Computed values

Within r2SCAN meta-GGA, Pr1 Rh1 Sn1 (space group P-62m, #189) (remark: without LO-TO splitting) is found to have a highest phonon wavenumber at q = 0 (without LO–TO splitting) of 189 1/cm.

Ca2 Li2 O13 Si5 (space group P-1, #2) was studied in r2SCAN meta-GGA (remark: without LO-TO splitting), where its highest phonon wavenumber at q = 0 (without LO–TO splitting) equals 1196 1/cm.